DFT results

- SrAg2Al2 in I4/mmm, tetragonal, (100) slab, 4.3 Å thick film: DFT (r2SCAN) work function 3.33 eV
- TaHf2S4Te2 in Cm, monoclinic: rVV10 volume 24.6 Å³ per atom
- BaCuPS4 in I-4, tetragonal, point defect V_P (q = 0), 28-atom supercell, referenced to the pure elements: r²SCAN+rVV10 formation energy 1.85 eV
- HfPd12In3 in P4/mmm, tetragonal, point defect Pt_Pd (site 2 of 5), sublattice concentration 1/24: DFT-PBEsol substitution energy 0.07 eV
- Mg2HfZn3 in P4/mmm, (101) surface, 12.0 Å film: r²SCAN+D3(BJ)-ATM+SOC density of states within about 0.2 eV of the Fermi level 0.491 states/eV per atom
- ZnSnAsSb in Cc, monoclinic, point defect In_Sn, sublattice concentration 1/8: hybrid DFT (HSE06) substitution energy 0.24 eV
- Hf5Mn4Fe in P4/mmm, tetragonal: PBEsol+DMFT largest lasting moment of a d shell in the paramagnet 1.478 μB, largest instantaneous moment of a d shell 2.410 μB, mass enhancement of the quasiparticles 2.333
- Ca6HfO8 in Fm-3m, cubic: mBJ mean electron effective mass 0.86 electron masses
- Ba2Ir2BGe2 in C2/m, (010) surface, 10.7 Å film: DFT (r2SCAN) work function 3.44 eV
- BeH2 in I-42d, tetragonal, (110) slab, 8.3 Å thick film: DFT-PBEsol surface energy 1.00 J/m²
- CrAsTe in P2_13, cubic, (001) slab, 12.5 Å thick film: HISS net magnetic moment 1.00 μB per atom
- HfCoNiGa in F-43m, cubic, (110) slab, 4.2 Å thick film: DFT (r2SCAN) (remark: doubtful) density of states within about 0.2 eV of the Fermi level 0.561 states/eV per atom
- AgCu2Zn3 in P4/mmm, (110) surface, 4.0 Å film: r²SCAN+SOC (remark: doubtful) density of states within about 0.2 eV of the Fermi level 0.375 states/eV per atom
- Ca2Au4AgGa3 in P-4m2, tetragonal, point defect Ga_i (q = 0), calculated in a cell of 30 atoms: HISS density of states within about 0.4 eV of the Fermi level 0.309 states/eV per atom
- VFePt2 in Pmmn, orthorhombic, (100) slab, 8.6 Å thick film: DFT (r2SCAN) (remark: doubtful) net magnetic moment 0.40 μB per atom
- Zr4In2N in I4_1/amd, tetragonal: DFT-PBEsol bulk modulus 128 GPa
- Cu2GeTe3 in Cc, monoclinic, point defect Pb_Ge, sublattice concentration 1/6: WC (remark: doubtful: it includes the strain energy of another functional's geometry) substitution energy 0.19 eV
- Y2Sc5AlN8 in C2/m, monoclinic, point defect C_N (next to 4 Sc and 2 Y), sublattice concentration 1/16: DFT-PBEsol (remark: doubtful: the moment doesn't fit the electron count, so bands are partly filled on this k-mesh) net spin moment of the cell 0.814 μB, largest spin moment on one atom 0.342 μB
- Ba2AuP in Fm-3m, cubic, (110) slab, 16.5 Å thick film: DFT (r2SCAN) surface energy 0.55 J/m²
- scheelite-type ZrSiO4, point defect Zn_Si, sublattice concentration 1/8: DFT (r2SCAN) lattice constant a 4.777 Å, lattice constant c 10.54 Å, mean distance from the doped site to its 4 nearest neighbours 1.886 Å, change in volume per atom 1.700 %
- Sr2In2O5 in C2/m: SevenNet-0 (machine-learned potential) formation energy -2.10 eV per atom
- Cd6HgSe3Te4 in Imm2, orthorhombic, point defect Sb_Te (site 1 of 4), sublattice concentration 1/8: DFT (r2SCAN) substitution energy 1.77 eV
- Rb2MgZn2Se4 in C2/m, monoclinic, (010) slab, 8.0 Å thick film: r²SCAN+rVV10 calculated smallest direct gap 1.801 eV
- KNa2P in Pmmn, orthorhombic, (010) slab, 16.0 Å thick film: PET-OMat-S (machine-learned potential) surface energy 0.28 J/m²
- Mn2Pd3Au6 in C2/m, monoclinic, (001) slab, 9.8 Å thick film: DFT (r2SCAN) density of states within about 0.2 eV of the Fermi level 0.289 states/eV per atom, spin polarisation near the Fermi level -5.45 %, largest spin moment on one atom 4.318 μB
- VMnFeGa in F-43m, cubic, (110) slab, 8.0 Å thick film: BEEF-vdW (remark: doubtful) density of states within about 0.2 eV of the Fermi level 0.920 states/eV per atom, spin polarisation near the Fermi level -30.45 %, largest spin moment on one atom 3.502 μB
- wolframite InTaO4 in P2/c, Zn substituting for In, 1 in 4: PBEsol+U net spin moment of the cell 0.998 μB, largest spin moment on one atom 0.088 μB
- SbGaTe3 in P2_1/m, monoclinic, nanosheet, 2 layers thick: r²SCAN+D3(BJ) cleavage energy 0.28 J/m²
- ZrAu3Al2 in P6_3/mmc, hexagonal, point defect Pt_Au (11-fold site), sublattice concentration 1/18: DFT (r2SCAN) substitution energy -1.34 eV
- TiSiGe in Fdd2: TPSS (remark: doubtful: it includes the strain energy of another functional's geometry) formation energy -0.54 eV per atom
- AgF3 in Im-3, cubic, point defect Cu_i (q = 0), calculated in a cell of 32 atoms: hybrid DFT (HSE06) density of states within about 0.4 eV of the Fermi level 0.141 states/eV per atom
- Cd4HgTe5 in I-4m2, tetragonal: DFT (r2SCAN) volume 35.3 Å³ per atom